Calculated properties

* Sr4Ir3PtSi4 (I-42m): optPBE-vdW N(E) within ~0.4 eV of EF 0.445 states/eV per atom
* Zr2MoSi2 (P4/mbm), neutral Zr vacancy defect, 30-atom supercell: DFT-PBEsol N(E) within ~0.4 eV of EF 0.496 states/eV per atom
* La5Ge2Te (Fmmm): hybrid DFT (HSE06) N(E) within ~0.4 eV of EF 0.912 states/eV per atom
* V3Ir5 (Amm2): MS1 N(E) within ~0.4 eV of EF 0.771 states/eV per atom
* Mo2RuAl5 (P4/mmm): DFT-PBEsol N(E) within ~0.4 eV of EF 0.726 states/eV per atom
* Pd5Au2Ag (Pbam), Cu substitutional on Ag, 1 out of 4: hybrid DFT (HSE06) N(E) within ~0.4 eV of EF 0.569 states/eV per atom
* TaNb2AlB8 (P6/mmm), S substitutional on B (site 2 of 2), 1 out of 32: HSE03 N(E) within ~0.4 eV of EF 0.254 states/eV per atom
* Pu3Al (P4mm): SOGGA N(E) within ~0.4 eV of EF 2.461 states/eV per atom, maximum atom-resolved spin moment 3.905 μB
* AgSbSe3 (C2/m): vdW-DF3-opt1 N(E) within ~0.4 eV of EF 0.441 states/eV per atom
* GdNiAl4Ge2 (R-3m), Sn substitutional on Ge, 1 out of 8: BEEF-vdW N(E) within ~0.4 eV of EF 0.320 states/eV per atom, DOS spin polarization near EF -20.17 %, net spin magnetization integrated over the cell 27.65 μB, maximum atom-resolved spin moment 6.744 μB
* Ca3Ir2Si4 (C2/m), Ta substituting for Ca (8-fold site), 1 in 9: SG4 N(E) within ~0.4 eV of EF 0.432 states/eV per atom
* TaMoWAl (I4/mmm): DFT (r2SCAN) N(E) within ~0.4 eV of EF 0.823 states/eV per atom, VRH shear modulus G 62.45 GPa, aggregate Young's modulus Y (VRH) 170.1 GPa, ΔE_mix vs. P4/mmm Ta2WAl and P4/mmm Mo2WAl 52.56 meV/atom, Hill-averaged Poisson ratio 0.362, vL (polycrystal) 4.803 km s⁻¹